Simulation summary

compound & system & functional & remark & result \\
\hline
a free-standing (001) film of 6 cation layers cut from monoclinic (P21/c) Hf0.5Zr0.5O2 & Hf and Zr in alternate planes, 2×1 cell, bare, doped with 2 N for O and 1 O vacancy per 53 Å² cell, dopants in the middle layers & PBEsol on r²SCAN+rVV10 geometries & not checked against measurements; the doped film is only metastable; its sign can depend on which middle layer the dopants took & change on doping in the vacuum-level step (face with the higher vacuum level before doping minus face with the lower vacuum level before doping) 0.28 eV \\
a free-standing (0001) film of 7 cation layers cut from wurtzite (P63mc) AlN & 2×2 cell, with 3 × (OH⁻ added on the positive face and H⁺ added on the negative face), doped with 1 La for Al per 33 Å² cell, dopants in the outermost cation layer at the polarization's negative face & r²SCAN on r²SCAN+rVV10 geometries & not checked against measurements; includes a lasting rearrangement of the host; sensitive to the arrangement of H & change on doping in the vacuum-level step (polarization's positive face minus polarization's negative face) 1.93 eV \\